DFT results

Calculations on NiGa$_{5}$ (space group I4/mcm, #140) with r²SCAN yield an average volume per atom of 15.8 Å^3/atom. With r²SCAN, we obtain for Nb$_{3}$Mo$_{2}$Ru (space group P4/mmm, #123) an average volume per atom of 16.4 Å^3/atom.